DFT results

| compound | symmetry | system | functional | volume per atom [Å^3/atom] |
|---|---|---|---|---|
| MoMn | Cmmm, No. 65 | uniaxial strain ∥ [100]: +1% | DFT (PBEsol) | 13.2 |
| Ga3NPAs | P3m1, No. 156 | - | DFT-LDA | 17.7 |